{"compound": "CH3C(O)CHC(CH2)O adsorbate on Ru(0001)", "method": "optB88-vdW//rev-vdW-DF2", "remark": "the same calculation in rev-vdW-DF2 missed its lab check", "formation energy relative to CH4(g), H2O(g) and H2(g) [eV]": 3.60}
{"compound": "Mo(CH2CHCHCH2)(CH2CHCHCH) adsorbate on Mo(110)", "method": "r2SCAN+rVV10//rev-vdW-DF2", "remark": "the same calculation in rev-vdW-DF2 missed its lab check", "E_f [reference phases: Mo(s), CH4(g), H2(g)] [eV]": 5.79}